Simulation summary

clean TiN(100), reaction HfCl4 → HfCl3* + Cl* at a full inhibitor layer of aniline (bound by aniline → C6H6N* + ½ H2; 4.5 per nm²), less one molecule per cell,, 1.78 nm² surface unit cell | r2SCAN+rVV10 (remark: not checked against measurements) | energy change of reaction from isolated reactants to adsorbed products: -2.75 eV
Pca2₁ Hf0.5Zr0.5O2 with 6.25% Te on the cation sites, zero external stress, random alloy modelled by one Hf15Zr15Te2O64 SQS | GGA-PBEsol (remark: not checked against measurements) | calculated E_gap (counting any defect levels): 3.25 eV
a-Al2O3 with a surface OH coverage of 7.2 per nm², isopropoxodimethylaluminium adsorbed, 1.11 nm² surface unit cell | r2SCAN+rVV10 (remark: includes a surface proton's move; one patch of a glass that a learned potential made; the slab has a lower form) | closest O···Al contact, O of the molecule to Al of the surface: 1.88 angstrom | closest Al···O contact, Al of the molecule to O of the surface: 1.89 angstrom | adsorption-induced elongation of the molecule's longest-stretched Al-O bond: 11 % | net Bader charge of the adsorbed molecule: 0.01 e
gaseous Al(MeCp), at 10 Pa with 100 Pa N2 as the bath gas | unimolecular rate theory on CCSD(T)//PBE0-D3(BJ) (remark: the same calculation in ωB97M-V missed its lab check on main-group rates) | lg(k_upper / s⁻¹) at 100 °C, one-step unimolecular decomposition, sum over channels: -35.4 | lg(k_upper / s⁻¹) at 200 °C, one-step unimolecular decomposition, sum over channels: -24.3 | lg(k_upper / s⁻¹) at 300 °C, one-step unimolecular decomposition, sum over channels: -17.0 | lg(k_upper / s⁻¹) at 400 °C, one-step unimolecular decomposition, sum over channels: -11.9 | temperature giving an upper bound of 0.01 s⁻¹ on the total first-order rate constant for one-step unimolecular decomposition: 745 °C
HF···cyclo[OSiH2OSiH2] reactant complex leading to HOSiH2OSiH2F in the gas phase, singlet; second reactant: a molecular model of a siloxane ring of two Si; surface modeled: silica | ωB97M-V//ωB97X-D3(BJ) (remark: not checked against measurements) | enthalpy relative to the separated reactants at 298 K: -29.5 kJ/mol
polar orthorhombic (Pca21) HfO2, (111) film at -3% biaxial strain, single domain, axis 1 the long one and 3 along the polarization as counted from fluorite | r²SCAN (remark: not checked against measurements) | elastic tensor component C11: 468 GPa | elastic tensor component C22: 443 GPa | elastic tensor component C33: 419 GPa | elastic tensor component C23: 150 GPa | elastic tensor component C13: 150 GPa | elastic tensor component C12: 196 GPa
bare, unpassivated amorphous InGaZnO4, surface O atom (bonded to Ga, Zn and In, and to Hf of the adsorbate; 1.7 Å below the adsorbate-free surface's top heavy atom) beside intact adsorbed HfCl4, 0.86 nm⁻² coverage | r2SCAN on r2SCAN+rVV10 geometries (remark: one small patch, and a learned potential made the glass) | ground-state QTAIM charge of O: -1.32 e | Q_Bader of O (final state, incl. core-hole charge): -0.83 e
beta-Ga2O3 (space group C2/m), F on O's site next to a vacancy of Ga, charge 0, spin 1, on the Ga site with 4 O at a mean 1.84 Å and the O site with 3 Ga at a mean 1.91 Å, about C1 symmetry, nucleus: Ga with 6 O at 1.92 to 2.10 Å, 1.98 Å from the atom with the most spin, mean of 2 alike | r2SCAN on HSE06 geometries (remark: the isotropic part lacks core polarization; in a test radical the isotropic part was over 25% off the all-electron value) | gallium-69 contact hyperfine constant: -44.3 MHz | anisotropic part (A∥ − a_iso)/2 of the ⁶⁹Ga hyperfine interaction: -0.47 MHz